When CuAs2O3Cl (P6mm) is calculated with r2SCAN+rVV10, the mass density is 4.52 g/cc and the crystal binding energy relative to isolated atoms is 3.89 eV/atom.

We ran r2SCAN+rVV10 on O6 Rh2 Sb1 Tl1 (P63/m) and found that its mass density is 6.53 g/cc, its E_compound − E_competing phases is 30 meV atom⁻¹ and its crystal binding energy relative to isolated atoms is 4.54 eV/atom.

When Cu4 Ru3 Sc4 Zn7 (P4/mmm) (no spin) is calculated with r2SCAN, the mass density is 7.41 g/cc, the crystal binding energy relative to isolated atoms is 3.65 eV/atom and the DOS at E_F is 0.38 per eV per atom.

When Gd1 Lu1 Ni4 (F-43m) is calculated with r2SCAN, the mass density is 10.64 g/cc, the E_compound − E_competing phases is 5 meV atom⁻¹, the crystal binding energy relative to isolated atoms is 4.89 eV/atom and the DOS at E_F is 0.37 per eV per atom.

We ran r2SCAN on As2 Cu1 Li1 Mn2 (P-4m2) and found that its mass density is 5.37 g/cc and its crystal binding energy relative to isolated atoms is 3.40 eV/atom.

We ran r2SCAN on EuPS3 (P21/c) and found that its mass density is 3.97 g/cc, its E_compound − E_competing phases is -63 meV atom⁻¹ and its crystal binding energy relative to isolated atoms is 4.18 eV/atom.

We ran r2SCAN on Cr3 Ni1 (Pm-3m) (no spin) and found that its mass density is 8.02 g/cc, its crystal binding energy relative to isolated atoms is 3.40 eV/atom and its DOS at E_F is 1.00 per eV per atom.

When Ba1 Cu1 O1 (I4/mmm) is calculated with PBE, the mass density is 5.81 g/cc, the E_compound − E_competing phases is 509 meV atom⁻¹, the crystal binding energy relative to isolated atoms is 4.01 eV/atom and the DOS at E_F is 0.35 per eV per atom.

When Bi1 Hg1 Rb1 (P63/mmc) is calculated with r2SCAN, the mass density is 6.87 g/cc, the crystal binding energy relative to isolated atoms is 1.56 eV/atom and the DOS at E_F is 0.07 per eV per atom.

We ran r2SCAN+U on Co2 O5 Sr3 (C2/m) and found that its mass density is 4.91 g/cc.

Experimentally, Ti2O (hexagonal, P-3m1) has a density of 5 g/cm³ (X-ray density). We ran r2SCAN on Ti2O (R3) and found that its mass density is 5.09 g/cc, its E_compound − E_competing phases is 19 meV atom⁻¹, its crystal binding energy relative to isolated atoms is 6.04 eV/atom and its DOS at E_F is 0.33 per eV per atom.

We ran PBE on Au2 Sr1 (P6/mmm) and found that its mass density is 10.18 g/cc, its E_compound − E_competing phases is -96 meV atom⁻¹, its crystal binding energy relative to isolated atoms is 3.31 eV/atom and its DOS at E_F is 0.31 per eV per atom.

When B8 Be3 (P-43m) (no spin) is calculated with PBE, the mass density is 2.47 g/cc, the crystal binding energy relative to isolated atoms is 5.52 eV/atom and the DOS at E_F is 0.22 per eV per atom.

We ran r2SCAN+rVV10 on As2 Ta4 Te3 (R3m) and found that its mass density is 10.92 g/cc, its E_compound − E_competing phases is 98 meV atom⁻¹, its crystal binding energy relative to isolated atoms is 5.65 eV/atom and its DOS at E_F is 0.17 per eV per atom.

We ran PBE on Ru1 Te2 Zr6 (P-62m) and found that its mass density is 7.66 g/cc, its E_compound − E_competing phases is -1 meV atom⁻¹, its crystal binding energy relative to isolated atoms is 6.01 eV/atom and its DOS at E_F is 0.75 per eV per atom.

When Ba1 Ni2 O8 V2 (R-3) is calculated with r2SCAN, the mass density is 4.92 g/cc and the crystal binding energy relative to isolated atoms is 5.72 eV/atom.

When SrBeO2 (I-42d) is calculated with r2SCAN, the mass density is 4.75 g/cc, the E_compound − E_competing phases is 179 meV atom⁻¹ and the crystal binding energy relative to isolated atoms is 5.62 eV/atom.

When Cl3 La2 N1 (Ibam) is calculated with PBE, the mass density is 4.39 g/cc and the crystal binding energy relative to isolated atoms is 5.25 eV/atom.

When Co2 O6 Sb1 Tl1 (P-6c2) (no spin) is calculated with r2SCAN, the mass density is 6.09 g/cc and the crystal binding energy relative to isolated atoms is 4.44 eV/atom.

We ran PBE on Hg1 Sn1 Sr2 (Fm-3m) and found that its mass density is 6.17 g/cc, its E_compound − E_competing phases is -50 meV atom⁻¹ and its crystal binding energy relative to isolated atoms is 2.30 eV/atom.

Measurements on LiFe6Ge6 (hexagonal, P6/mmm) find a density of 7.21 g/cm³ (directly measured, not X-ray density). We ran PBE on LiFe6Ge6 (P6/mmm) and found that its mass density is 7.39 g/cc, its E_compound − E_competing phases is -34 meV atom⁻¹, its crystal binding energy relative to isolated atoms is 4.31 eV/atom and its DOS at E_F is 0.53 per eV per atom.

Experiment gives TiO2 (P21/c) a density of 4.72 g/cm³ (akaogiite). Experiment gives TiO2 (phase not stated) a cohesive energy of 6.29 eV per atom. When baddeleyite-type TiO2 (P21/c) is calculated with r2SCAN, the mass density is 4.57 g/cc, the E_compound − E_competing phases is 41 meV atom⁻¹ and the crystal binding energy relative to isolated atoms is 6.74 eV/atom.

When As2 La2 O3 Zr2 (I4/mmm) is calculated with r2SCAN, the mass density is 6.24 g/cc, the E_compound − E_competing phases is 115 meV atom⁻¹, the crystal binding energy relative to isolated atoms is 6.34 eV/atom and the DOS at E_F is 0.27 per eV per atom.

We ran PBE on La3 Lu5 O12 (Pm) and found that its mass density is 8.46 g/cc, its E_compound − E_competing phases is 47 meV atom⁻¹ and its crystal binding energy relative to isolated atoms is 6.99 eV/atom.

We ran r2SCAN on B1 Co1 Mn1 (Fmmm) and found that its mass density is 7.58 g/cc, its crystal binding energy relative to isolated atoms is 4.94 eV/atom and its DOS at E_F is 0.35 per eV per atom.

Measurements on OsSi2 (orthorhombic, Cmce) find a density of 9.66 g/cm³ (X-ray density, X-ray diffraction). When OsSi2 (Fm-3m) is calculated with PBE, the mass density is 8.74 g/cc, the E_compound − E_competing phases is 330 meV atom⁻¹, the crystal binding energy relative to isolated atoms is 5.95 eV/atom and the DOS at E_F is 0.67 per eV per atom.

When Co2 Sc7 Te2 (Imm2) (no spin) is calculated with r2SCAN, the mass density is 4.88 g/cc, the crystal binding energy relative to isolated atoms is 4.42 eV/atom and the DOS at E_F is 0.765 per eV per atom.

When Mg3 Ru2 (P4132) is calculated with r2SCAN, the mass density is 5.53 g/cc, the E_compound − E_competing phases is -136 meV atom⁻¹, the crystal binding energy relative to isolated atoms is 3.68 eV/atom and the DOS at E_F is 0.36 per eV per atom.

We ran r2SCAN+rVV10 on Cu1 Rb2 S4 V1 (C2) and found that its mass density is 3.40 g/cc and its crystal binding energy relative to isolated atoms is 4.04 eV/atom.

We ran PBEsol on Hg2 O1 (Cmcm) and found that its mass density is 11.80 g/cc.

When Rb2NaMnF6 (I4/mmm) is calculated with r2SCAN+U, the mass density is 4.01 g/cc and the E_compound − E_competing phases is -34 meV atom⁻¹.

When Co2 F10 Mn3 (C2) is calculated with r2SCAN+U, the mass density is 4.22 g/cc and the E_compound − E_competing phases is 19 meV atom⁻¹.